Relaxed structures from a DFT study of an O vacancy near the interface of SiO2 on the polar faces of 4H-SiC

They can include metastable forms and reference structures, such as a clean host or a free molecule. Learned potentials proposed many of the starting structures, and made any amorphous part.

A reaction's end (C91H11NO62Si120), relaxed in r2SCAN:
285
Lattice="11.0972 0 0 -0.4268 11.089 0 -0.8096 0.6209 25.9901" pbc="T T T"
C 4.071 4.65 0.499
C 4.939 1.65 0.638
C 3.177 7.634 0.612
C 7.974 1.052 0.725
C 0.984 5.313 0.724
C 6.168 6.875 0.693
C 8.284 9.04 0.687
C 10.863 0.117 0.759
C 1.896 2.391 0.753
C 10.026 3.062 0.783
C 7.044 3.899 0.77
C 9.193 6.077 0.809
C 0.191 8.296 0.796
C 5.315 9.827 0.772
C 2.328 10.568 0.752
Si 3.635 2.911 1.227
Si 2.765 5.864 1.166
Si 6.607 2.184 1.337
Si 5.749 5.14 1.286
Si 7.864 7.333 1.342
Si 4.886 8.095 1.321
Si 1.904 8.826 1.334
Si 7.044 10.331 1.262
Si 1.47 0.669 1.373
Si 0.617 3.588 1.377
Si 8.748 4.326 1.384
Si -0.215 6.593 1.431
Si 9.992 9.506 1.369
Si 4.044 11.053 1.351
Si 9.645 1.372 1.487
C 2.762 5.848 3.121
C 6.605 2.155 3.226
C 3.63 2.904 3.157
C 5.739 5.116 3.188
C 7.886 7.325 3.226
C 4.887 8.077 3.207
C 1.915 8.809 3.224
C 7.045 10.316 3.184
C 4.046 11.041 3.232
C 1.48 0.672 3.254
C 9.613 1.391 3.323
C 0.63 3.614 3.257
C 8.746 4.36 3.257
C -0.211 6.576 3.285
C 10.01 9.524 3.252
Si 5.321 3.39 3.835
Si 2.352 4.13 3.817
Si 7.449 5.598 3.848
Si 4.46 6.345 3.817
Si 1.508 7.075 3.846
Si 6.601 8.575 3.829
Si 6.182 0.432 3.853
Si 3.196 1.182 3.85
Si 0.221 1.899 3.914
Si 8.309 2.635 3.883
Si 10.456 4.847 3.886
Si 9.592 7.807 3.883
Si 3.617 9.31 3.857
Si 0.629 10.029 3.873
Si 8.737 10.754 3.891
C 6.181 0.416 5.748
C 5.324 3.38 5.739
C 2.355 4.124 5.731
C 7.453 5.595 5.741
C 4.465 6.342 5.724
C 1.505 7.072 5.744
C 6.6 8.564 5.731
C 3.196 1.171 5.755
C 0.212 1.895 5.79
C 8.308 2.63 5.765
C 10.454 4.848 5.766
C 9.595 7.806 5.766
C 3.619 9.303 5.754
C 0.633 10.027 5.769
C 8.735 10.753 5.774
Si 1.493 0.666 6.4
Si 9.59 1.393 6.383
Si 6.596 2.136 6.375
Si 3.625 2.891 6.384
Si 0.651 3.626 6.378
Si 8.738 4.359 6.369
Si 5.74 5.109 6.358
Si 2.775 5.842 6.379
Si -0.205 6.576 6.369
Si 7.875 7.326 6.36
Si 4.895 8.065 6.368
Si 1.919 8.796 6.386
Si 10.022 9.529 6.396
Si 7.026 10.276 6.392
Si 4.048 11.024 6.387
C 8.741 4.353 8.247
C 5.737 5.107 8.244
C -0.201 6.577 8.246
C 7.872 7.328 8.237
C 1.492 0.664 8.291
C 9.589 1.386 8.256
C 6.592 2.122 8.26
C 3.626 2.88 8.286
C 0.656 3.623 8.257
C 2.772 5.837 8.28
C 4.897 8.059 8.267
C 1.92 8.792 8.279
C 10.023 9.53 8.281
C 7.025 10.275 8.287
C 4.047 11.015 8.286
Si 10.05 3.102 8.85
Si 7.002 3.853 8.84
Si 9.172 6.108 8.827
Si 7.885 0.913 8.916
Si 4.894 1.644 8.943
Si 1.922 2.395 8.925
Si 4.045 4.602 8.921
Si 1.065 5.341 8.91
Si 6.174 6.826 8.892
Si 3.2 7.559 8.92
Si 0.211 8.296 8.902
Si 8.308 9.04 8.904
Si 5.319 9.777 8.925
Si 2.345 10.516 8.919
Si -0.652 11.26 8.909
C 10.06 3.087 10.71
C 6.992 3.841 10.693
C 9.171 6.11 10.676
C 7.889 0.915 10.829
C 1.92 2.398 10.831
C 4.049 4.597 10.832
C 1.063 5.334 10.819
C 6.175 6.82 10.793
C 3.203 7.556 10.83
C 0.208 8.286 10.795
C 8.308 9.036 10.8
C 5.321 9.771 10.833
C 2.343 10.511 10.81
C -0.655 11.264 10.802
C 4.892 1.635 10.877
Si 8.741 4.345 11.108
Si 1.488 0.663 11.415
Si 5.78 5.083 11.404
Si -0.248 6.55 11.396
Si 7.892 7.289 11.394
Si 1.911 8.789 11.433
Si 10.027 9.531 11.399
Si 7.032 10.27 11.443
Si 9.6 1.417 11.455
Si 6.616 2.157 11.459
Si 3.613 2.885 11.509
Si 0.614 3.612 11.454
Si 2.774 5.83 11.465
Si 4.909 8.048 11.476
Si 4.035 10.98 11.498
C 8.745 4.326 12.832
C 1.496 0.658 13.268
C 5.823 5.069 13.288
C -0.28 6.517 13.294
C 7.91 7.259 13.293
C 1.889 8.78 13.314
C 10.031 9.539 13.271
C 7.033 10.267 13.333
C 9.601 1.439 13.435
C 6.629 2.169 13.394
C 0.574 3.613 13.396
C 2.791 5.838 13.377
C 4.925 8.035 13.425
C 4.036 10.951 13.437
C 3.595 2.897 13.472
Si 7.646 5.424 13.814
Si 8.371 2.867 13.892
Si 10.207 4.777 13.853
Si 1.422 7.052 13.898
Si 9.607 7.795 13.854
Si 0.629 10.034 13.899
Si 8.748 10.762 13.917
Si 6.187 0.42 13.971
Si 3.178 1.122 13.985
Si 0.249 1.864 13.994
Si 5.354 3.403 13.987
Si 2.254 4.163 14.042
Si 4.561 6.279 13.953
Si 6.666 8.512 13.963
Si 3.56 9.173 14.086
C 8.739 4.402 15.159
H 1.225 7.127 15.335
O 9.545 7.911 15.496
O 0.666 10.208 15.547
O 6.146 0.487 15.595
O 2.993 0.969 15.621
O 0.502 1.685 15.628
O 5.497 3.634 15.618
O 4.781 6.154 15.589
O 6.984 8.557 15.602
O 8.76 10.483 15.552
O 1.998 4.388 15.662
O 3.33 8.817 15.709
Si 8.49 8.97 16.123
Si 1.529 0.548 16.23
H 8.735 4.445 16.246
Si 5.168 4.907 16.57
H 8.344 0.41 16.903
Si 2.342 5.044 17.108
O 2.212 6.654 17.079
Si 2.938 8.107 17.145
Si 6.068 0.48 17.191
H 7.384 2.931 17.481
O 3.852 4.581 17.452
N 7.737 0.627 17.697
O 5.046 1.629 17.703
O 9.887 1.795 17.71
H -0.499 2.439 17.709
O 6.261 5.245 17.71
O 8.683 9.011 17.702
O 5.24 10.116 17.747
O 1.212 11.506 17.838
O 4.285 7.78 17.99
O 1.995 9.064 18.058
Si 8.478 2.398 18.311
O 1.473 4.435 18.328
H 7.561 11.039 18.407
O 9.086 3.962 18.619
Si 5.277 8.815 18.708
O 8.993 6.644 18.85
Si 1.43 10.306 18.939
O 6.68 8.066 18.967
Si 8.299 8.088 18.976
Si 4.611 2.211 19.166
Si 5.939 5.02 19.326
O 3.038 2.568 19.37
O 5.484 3.487 19.563
Si 8.826 5.195 19.585
O -0.003 10.042 19.635
Si 1.906 3.678 19.71
O 8.113 1.845 19.841
H 4.916 5.933 19.824
O 5.035 0.995 20.134
O 4.744 9.336 20.134
O 7.307 5.223 20.162
O 2.472 10.627 20.166
O 0.539 3.023 20.293
O 8.826 8.842 20.29
Si 4.029 10.682 20.676
O 9.881 5.038 20.805
Si 10.002 9.824 20.814
O 2.444 4.718 20.866
O 9.248 11.192 21.243
Si 8.646 1.379 21.276
Si -0.484 3.707 21.38
O 1.059 6.784 21.744
O 9.527 2.623 21.841
O -0.339 9.077 22.044
O 7.337 1.032 22.203
Si 1.688 5.343 22.174
O 4.504 10.738 22.224
O 0.488 4.294 22.564
Si 0.164 7.709 22.733
Si 5.628 11.583 23.058
O 9.965 6.84 23.205
O 2.588 5.638 23.488
O 5.228 1.618 23.844
O 1.119 8.009 24.018
O 8.86 4.482 24.103
O 4.05 3.726 24.2
O 9.806 2.051 24.337
O 5.118 5.994 24.32
O 3.94 8.176 24.26
O 6.682 8.271 24.269
O 2.432 10.143 24.34
O 8.717 10.398 24.32
O 6.174 10.683 24.273
O 0.014 11.226 24.33
O 2.618 1.598 24.362
Si 9.608 5.905 24.468
Si 3.692 5.215 24.6
Si 4.063 2.235 24.746
Si 5.335 7.526 24.815
Si 2.447 8.579 24.75
Si 7.32 9.698 24.82
Si 1.513 11.328 24.901
Si 9.651 11.635 24.885
Si 8.823 3.14 25.044
O 7.47 2.153 25.317
O -0.072 5.7 25.28
O 8.557 6.781 25.351
H 1.004 3.023 25.648
H 6.269 4.509 25.666
H -0.637 8.867 25.691
H 4.474 10.46 25.669

A reaction's end (C91H11NO62Si120), relaxed in r2SCAN:
285
Lattice="11.0972 0 0 -0.4268 11.089 0 -0.8096 0.6209 25.9901" pbc="T T T"
C 4.049 4.627 0.493
C 4.926 1.628 0.65
C 3.165 7.62 0.621
C 7.956 1.034 0.737
C 0.965 5.294 0.724
C 6.151 6.856 0.691
C 8.271 9.021 0.696
C 10.845 0.106 0.765
C 1.879 2.376 0.758
C 10.006 3.048 0.788
C 7.027 3.885 0.771
C 9.179 6.063 0.81
C 0.18 8.285 0.799
C 5.298 9.812 0.781
C 2.313 10.556 0.755
Si 3.619 2.893 1.231
Si 2.748 5.847 1.164
Si 6.591 2.17 1.346
Si 5.73 5.123 1.283
Si 7.848 7.315 1.345
Si 4.873 8.08 1.327
Si 1.892 8.815 1.338
Si 7.029 10.316 1.267
Si 1.454 0.656 1.378
Si 0.6 3.573 1.382
Si 8.732 4.314 1.387
Si -0.229 6.581 1.431
Si 9.978 9.494 1.374
Si 4.029 11.038 1.361
Si 9.628 1.36 1.495
C 2.749 5.841 3.122
C 6.594 2.149 3.234
C 3.619 2.896 3.161
C 5.726 5.108 3.188
C 7.874 7.316 3.23
C 4.877 8.069 3.213
C 1.905 8.803 3.229
C 7.033 10.309 3.189
C 4.034 11.034 3.241
C 1.468 0.666 3.259
C 9.601 1.385 3.331
C 0.618 3.606 3.262
C 8.734 4.355 3.261
C -0.221 6.569 3.285
C 9.999 9.518 3.257
Si 5.309 3.385 3.84
Si 2.341 4.124 3.82
Si 4.448 6.339 3.819
Si 1.497 7.071 3.848
Si 6.591 8.569 3.833
Si 6.171 0.427 3.86
Si 3.184 1.177 3.856
Si 0.21 1.893 3.921
Si 8.298 2.631 3.89
Si 10.445 4.842 3.889
Si 7.436 5.592 3.851
Si 9.581 7.802 3.885
Si 3.607 9.305 3.863
Si 0.619 10.024 3.879
Si 8.726 10.748 3.897
C 5.316 3.381 5.744
C 2.347 4.126 5.734
C 7.445 5.597 5.744
C 4.458 6.345 5.726
C 1.498 7.075 5.746
C 6.593 8.567 5.735
C 6.173 0.419 5.755
C 3.188 1.174 5.762
C 0.205 1.897 5.797
C 8.3 2.632 5.772
C 10.447 4.85 5.769
C 9.588 7.808 5.769
C 3.611 9.306 5.76
C 0.625 10.031 5.775
C 8.727 10.755 5.78
Si 1.487 0.669 6.409
Si 9.583 1.396 6.39
Si 6.589 2.139 6.381
Si 3.617 2.894 6.389
Si 0.644 3.629 6.383
Si 8.732 4.362 6.373
Si 5.733 5.113 6.361
Si 2.767 5.846 6.382
Si -0.211 6.58 6.371
Si 7.869 7.329 6.363
Si 4.889 8.07 6.372
Si 1.912 8.801 6.391
Si 10.015 9.533 6.401
Si 7.018 10.28 6.398
Si 4.041 11.028 6.394
C 5.733 5.117 8.245
C -0.203 6.588 8.247
C 7.87 7.34 8.24
C 1.489 0.675 8.302
C 9.585 1.395 8.264
C 6.588 2.133 8.268
C 3.622 2.891 8.292
C 0.652 3.631 8.263
C 8.739 4.362 8.251
C 2.768 5.847 8.281
C 4.894 8.072 8.269
C 1.916 8.806 8.285
C 10.019 9.542 8.287
C 7.021 10.287 8.292
C 4.044 11.028 8.294
Si 7 3.866 8.843
Si 9.171 6.121 8.827
Si 7.882 0.924 8.926
Si 1.92 2.407 8.935
Si 10.047 3.111 8.857
Si 4.042 4.614 8.924
Si 1.061 5.351 8.912
Si 6.171 6.838 8.89
Si 3.196 7.572 8.919
Si 0.208 8.308 8.905
Si 8.304 9.055 8.909
Si 5.317 9.793 8.933
Si 2.345 10.531 8.93
Si -0.654 11.273 8.919
Si 4.891 1.659 8.952
C 10.06 3.099 10.719
C 6.994 3.862 10.694
C 9.175 6.129 10.675
C 7.887 0.933 10.841
C 1.922 2.418 10.846
C 4.048 4.618 10.834
C 1.063 5.347 10.819
C 6.174 6.84 10.785
C 3.202 7.576 10.824
C 0.208 8.305 10.795
C 8.306 9.059 10.806
C 5.321 9.796 10.844
C 2.351 10.537 10.827
C -0.652 11.284 10.815
C 4.893 1.663 10.888
Si 8.743 4.364 11.108
Si 1.492 0.685 11.431
Si 5.78 5.105 11.399
Si -0.242 6.567 11.396
Si 7.892 7.309 11.383
Si 1.912 8.809 11.428
Si 10.028 9.55 11.405
Si 9.597 1.432 11.47
Si 6.618 2.182 11.468
Si 3.615 2.914 11.526
Si 0.612 3.628 11.465
Si 2.772 5.852 11.459
Si 4.909 8.068 11.468
Si 7.03 10.293 11.463
Si 4.048 11.015 11.519
C 8.753 4.352 12.83
C 1.503 0.687 13.293
C 5.824 5.103 13.279
C -0.263 6.538 13.292
C 7.912 7.284 13.27
C 1.899 8.809 13.302
C 10.037 9.56 13.277
C 6.638 2.208 13.393
C 0.568 3.629 13.415
C 2.788 5.87 13.362
C 4.924 8.063 13.407
C 7.033 10.291 13.362
C 9.594 1.451 13.464
C 3.599 2.941 13.509
C 4.064 11.006 13.474
Si 7.646 5.458 13.801
Si 9.613 7.807 13.828
Si 8.369 2.906 13.902
Si 10.203 4.808 13.865
Si 4.555 6.309 13.933
Si 1.436 7.086 13.906
Si 0.639 10.049 13.898
Si 8.746 10.762 13.95
Si 6.227 0.48 14.047
Si 3.188 1.164 14.01
Si 0.239 1.879 14.006
Si 5.376 3.444 14.002
Si 6.664 8.525 13.954
Si 3.576 9.23 14.049
Si 2.24 4.215 14.056
C 8.712 4.461 15.153
H 1.275 7.168 15.354
O 9.551 7.877 15.463
O 2.978 1.031 15.65
O 5.597 3.689 15.63
O 4.756 6.178 15.564
O 6.973 8.505 15.594
O 0.684 10.206 15.55
O 8.751 10.427 15.586
O 6.304 0.642 15.668
O 0.437 1.64 15.67
O 1.909 4.54 15.65
O 3.333 8.95 15.658
Si 8.476 8.893 16.121
Si 1.543 0.539 16.238
H 8.706 4.495 16.237
Si 5.148 4.945 16.56
H 10.348 2.283 16.882
Si 2.36 5.144 17.095
O 2.489 6.761 17.134
Si 3.118 8.262 17.125
H 9.381 11.309 17.133
Si 6.512 0.939 17.272
O 3.811 4.49 17.343
O 9.703 2.795 17.381
O 8.749 8.793 17.686
O 5.131 1.668 17.817
O 6.091 5.427 17.768
O 4.59 8.269 17.773
O 1.137 11.487 17.849
O 6.193 10.479 17.878
N 9.555 0.453 18.09
O 2.115 9.122 18.071
Si 8.44 2.093 18.216
O 1.46 4.605 18.323
H 8.679 10.716 18.463
H 10.414 0.602 18.613
O 7.974 3.674 18.641
Si 5.619 9.161 18.633
O 8.792 6.315 18.668
Si 8.355 7.842 18.946
Si 1.479 10.31 18.958
O 6.774 8.134 19.113
Si 4.54 2.326 19.184
O 2.927 2.551 19.172
Si 5.688 5.22 19.373
Si 8.396 4.951 19.502
Si 1.834 3.659 19.601
O 5.216 3.7 19.623
O 0.056 9.985 19.655
O 8.127 1.498 19.779
H 4.643 6.161 19.771
O 4.85 9.669 19.943
O 0.471 2.936 20.116
O 9.142 8.408 20.23
O 2.478 10.693 20.184
O 4.897 1.254 20.337
O 7.03 5.433 20.263
O 9.587 4.65 20.556
Si 4.034 10.834 20.675
Si 10.075 9.588 20.806
O 2.387 4.57 20.853
Si 8.624 1.099 21.237
Si -0.591 3.504 21.227
O 9.138 10.844 21.197
O 1.042 6.661 21.732
O 9.591 2.297 21.761
Si 1.603 5.186 22.137
O -0.229 8.996 22.084
O 7.328 0.881 22.205
O 4.48 10.679 22.224
O 0.322 4.194 22.404
Si 0.205 7.599 22.753
Si 5.603 11.503 23.072
O 9.969 6.771 23.197
O 2.479 5.419 23.485
O 5.221 1.553 23.852
O 1.163 7.879 24.034
O 8.812 4.456 24.104
O 4.133 3.692 24.233
O 9.773 2.043 24.339
O 5.036 5.996 24.288
O 3.939 8.204 24.265
O 6.68 8.228 24.278
O 2.361 10.11 24.325
O 8.694 10.385 24.328
O 6.137 10.622 24.305
O -0.011 11.238 24.332
O 2.617 1.583 24.368
Si 9.584 5.865 24.471
Si 3.649 5.159 24.587
Si 4.074 2.197 24.757
Si 5.311 7.509 24.811
Si 2.439 8.558 24.761
Si 7.309 9.66 24.832
Si 1.489 11.32 24.902
Si 9.624 11.629 24.89
Si 8.79 3.121 25.052
O 7.443 2.131 25.328
O -0.099 5.649 25.285
O 8.555 6.767 25.352
H 0.987 3.009 25.653
H 6.249 4.491 25.666
H -0.651 8.86 25.693
H 4.457 10.445 25.678

A reaction's end (C91H11NO62Si120), relaxed in r2SCAN:
285
Lattice="11.0972 0 0 -0.4268 11.089 0 -0.8096 0.6209 25.9901" pbc="T T T"
C 4.072 4.643 0.513
C 4.938 1.643 0.627
C 3.173 7.63 0.621
C 7.966 1.049 0.724
C 1.891 2.388 0.748
C 0.975 5.31 0.723
C 6.162 6.871 0.696
C 8.277 9.038 0.684
C 2.321 10.565 0.747
C 10.856 0.117 0.75
C 10.018 3.059 0.775
C 7.037 3.896 0.773
C 9.183 6.072 0.811
C 0.184 8.293 0.794
C 5.31 9.821 0.767
Si 3.632 2.903 1.225
Si 2.758 5.859 1.167
Si 6.6 2.18 1.336
Si 5.746 5.137 1.294
Si 7.857 7.331 1.343
Si 4.88 8.091 1.324
Si 1.897 8.822 1.333
Si 7.037 10.328 1.26
Si 4.038 11.049 1.345
Si 1.464 0.666 1.367
Si 0.61 3.584 1.373
Si 8.741 4.322 1.385
Si -0.224 6.591 1.429
Si 9.985 9.505 1.363
Si 9.638 1.37 1.482
C 2.752 5.844 3.12
C 1.47 0.668 3.249
C 6.595 2.151 3.225
C 3.622 2.897 3.154
C 5.732 5.113 3.192
C 7.877 7.321 3.226
C 4.879 8.073 3.208
C 1.905 8.805 3.222
C 10 9.521 3.247
C 7.035 10.312 3.181
C 4.037 11.037 3.227
C 9.603 1.388 3.318
C 0.621 3.609 3.253
C 8.737 4.355 3.257
C -0.222 6.572 3.282
Si 3.186 1.177 3.846
Si 5.311 3.385 3.834
Si 2.342 4.124 3.813
Si 7.44 5.595 3.848
Si 4.449 6.341 3.817
Si 1.497 7.072 3.844
Si 6.592 8.571 3.828
Si 6.171 0.428 3.85
Si 0.211 1.894 3.91
Si 8.299 2.63 3.881
Si 10.447 4.843 3.884
Si 9.582 7.805 3.88
Si 3.607 9.307 3.854
Si 0.619 10.026 3.87
Si 8.727 10.75 3.888
C 6.168 0.411 5.745
C 5.312 3.374 5.737
C 2.342 4.119 5.727
C 7.441 5.591 5.74
C 4.452 6.338 5.722
C 1.492 7.068 5.74
C 6.588 8.56 5.729
C 3.183 1.167 5.751
C 0.199 1.891 5.786
C 8.295 2.625 5.762
C 10.442 4.843 5.763
C 9.583 7.802 5.763
C 3.606 9.299 5.751
C 0.62 10.024 5.766
C 8.723 10.749 5.77
Si 1.48 0.662 6.397
Si 9.577 1.389 6.38
Si 6.584 2.131 6.372
Si 3.612 2.886 6.38
Si 0.638 3.622 6.375
Si 8.726 4.354 6.367
Si 5.728 5.104 6.355
Si 2.761 5.837 6.376
Si -0.218 6.572 6.366
Si 7.863 7.322 6.357
Si 4.882 8.061 6.365
Si 1.906 8.792 6.382
Si 10.009 9.526 6.392
Si 7.013 10.272 6.389
Si 4.035 11.02 6.383
C 8.727 4.347 8.245
C 5.722 5.101 8.239
C -0.216 6.573 8.243
C 7.858 7.324 8.234
C 1.475 0.66 8.288
C 9.573 1.382 8.254
C 6.578 2.117 8.256
C 3.61 2.875 8.282
C 0.64 3.618 8.255
C 2.755 5.831 8.275
C 4.882 8.054 8.261
C 1.904 8.787 8.274
C 10.008 9.526 8.278
C 7.01 10.271 8.282
C 4.031 11.011 8.282
Si 10.035 3.096 8.849
Si 6.987 3.847 8.836
Si 9.158 6.103 8.823
Si 7.87 0.908 8.915
Si 4.879 1.64 8.938
Si 1.906 2.39 8.922
Si 4.029 4.598 8.916
Si 1.049 5.336 8.908
Si 6.159 6.82 8.885
Si 3.183 7.554 8.914
Si 0.194 8.292 8.899
Si 8.292 9.037 8.9
Si 5.305 9.773 8.918
Si 2.328 10.512 8.913
Si -0.669 11.256 8.907
C 10.045 3.08 10.711
C 6.976 3.833 10.688
C 9.154 6.104 10.671
C 7.871 0.909 10.829
C 1.9 2.393 10.829
C 4.03 4.593 10.825
C 1.044 5.328 10.819
C 6.158 6.814 10.783
C 3.184 7.55 10.822
C 0.189 8.282 10.791
C 8.288 9.033 10.795
C 5.303 9.767 10.824
C 2.323 10.508 10.803
C -0.677 11.259 10.801
C 4.875 1.633 10.871
Si 8.724 4.338 11.104
Si 1.465 0.657 11.407
Si 5.763 5.076 11.393
Si -0.267 6.547 11.394
Si 7.874 7.285 11.384
Si 1.893 8.783 11.424
Si 10.006 9.526 11.398
Si 7.012 10.265 11.444
Si 9.579 1.412 11.461
Si 6.599 2.149 11.46
Si 3.593 2.883 11.501
Si 0.596 3.607 11.459
Si 2.755 5.824 11.461
Si 4.892 8.042 11.462
Si 4.017 10.978 11.483
C 8.725 4.315 12.827
C 1.468 0.651 13.262
C 5.803 5.058 13.275
C -0.298 6.517 13.291
C 7.889 7.256 13.276
C 1.873 8.774 13.304
C 10.006 9.534 13.271
C 7.007 10.26 13.336
C 9.573 1.434 13.449
C 6.61 2.157 13.397
C 0.553 3.608 13.415
C 2.769 5.832 13.374
C 4.906 8.029 13.403
C 4.014 10.951 13.41
C 3.571 2.894 13.462
Si 7.626 5.427 13.795
Si 8.341 2.871 13.913
Si 10.179 4.782 13.851
Si 4.543 6.275 13.929
Si 1.404 7.049 13.897
Si 9.582 7.79 13.853
Si 0.608 10.019 13.887
Si 8.718 10.75 13.93
Si 6.157 0.41 13.985
Si 3.156 1.117 13.955
Si 0.224 1.851 13.994
Si 5.333 3.389 13.97
Si 6.645 8.5 13.954
Si 2.236 4.162 14.056
Si 3.551 9.181 14.054
C 8.701 4.438 15.144
H 1.218 7.128 15.337
O 9.512 7.901 15.492
O 0.657 10.177 15.538
O 6.052 0.427 15.604
O 2.957 0.969 15.584
O 0.448 1.64 15.65
O 5.472 3.593 15.605
O 4.781 6.146 15.56
O 6.952 8.515 15.59
O 8.717 10.455 15.565
O 1.995 4.398 15.686
O 3.353 8.868 15.685
Si 8.443 8.945 16.135
Si 1.526 0.514 16.208
H 8.674 4.48 16.229
H 9.637 2.345 16.382
Si 5.183 4.896 16.525
H 8.866 0.954 16.613
N 8.832 1.94 16.852
Si 2.378 5.077 17.119
O 2.3 6.689 17.061
Si 3.019 8.141 17.12
Si 5.937 0.551 17.205
O 3.884 4.592 17.439
O 6.328 5.221 17.615
O 4.561 1.288 17.709
H 6.973 1.365 17.749
O 8.657 8.946 17.711
O 5.711 10.136 17.783
O 1.195 11.475 17.826
O 4.403 7.88 17.911
O 2.069 9.076 18.045
H 0.225 1.427 18.446
O 1.533 4.537 18.39
Si 9.164 2.208 18.508
O 9.232 3.843 18.585
Si 5.425 8.841 18.696
O 8.997 6.528 18.791
O -0.602 1.404 18.931
Si 1.465 10.275 18.945
Si 8.336 7.995 18.979
Si 4.518 2.111 19.116
O 6.721 7.951 19.068
O 5.566 3.311 19.224
Si 5.987 4.867 19.2
O 3.025 2.627 19.451
Si 8.873 5.093 19.544
O 0.052 9.957 19.647
O 8.177 1.633 19.698
Si 1.952 3.78 19.778
H 4.957 5.724 19.776
O 7.346 5 20.063
O 4.771 9.371 20.067
O 5.029 1.031 20.201
O 2.495 10.634 20.163
O 8.94 8.687 20.291
O 0.616 3.122 20.38
Si 4.055 10.681 20.673
O 9.866 5.001 20.812
Si 10.037 9.754 20.813
O 2.497 4.781 20.957
Si 8.658 1.272 21.215
O 9.221 11.068 21.282
Si -0.479 3.697 21.429
O 9.524 2.558 21.74
O 1.045 6.781 21.785
O 7.326 1.011 22.136
O -0.304 9.083 22.083
Si 1.674 5.354 22.244
O 4.525 10.682 22.224
O 0.457 4.311 22.63
Si 0.154 7.708 22.772
Si 5.633 11.572 23.03
O 9.94 6.846 23.216
O 2.555 5.649 23.566
O 5.223 1.616 23.797
O 8.848 4.472 24.088
O 1.099 7.995 24.063
O 4.05 3.725 24.198
O 9.778 2.043 24.312
O 5.114 5.992 24.328
O 3.931 8.172 24.265
O 6.667 8.28 24.267
O 2.42 10.133 24.336
O 8.724 10.382 24.323
O 6.194 10.707 24.265
O 0.011 11.242 24.322
O 2.623 1.59 24.352
Si 9.588 5.898 24.469
Si 3.695 5.209 24.628
Si 4.071 2.227 24.728
Si 5.327 7.525 24.819
Si 2.44 8.573 24.763
Si 7.318 9.7 24.817
Si 1.51 11.325 24.894
Si 9.644 11.634 24.874
Si 8.807 3.134 25.036
O 7.451 2.155 25.314
O -0.094 5.694 25.282
O 8.526 6.761 25.352
H 1.001 3.021 25.643
H 6.262 4.509 25.668
H -0.644 8.864 25.689
H 4.469 10.452 25.664
